DFT results

We ran r2SCAN meta-GGA on Gd6WO12 (space group R-3, rhombohedral) and found that its mean Bader basin volume (Gd) is 14.6 Å³, its mean Bader basin volume (W) is 8.8 Å³ and its mean Bader basin volume (O) is 14.3 Å³.